Calculated properties

Fe2CoPt2Mn2Ni (space group C2/m)
functional: RPBE
remark: doubtful: it includes the strain energy of another functional's geometry
Fe2CoPt2Ni3–Fe2CoPt2Mn3 mixing energy (C2/m endmembers as reference): -15.41 meV atom⁻¹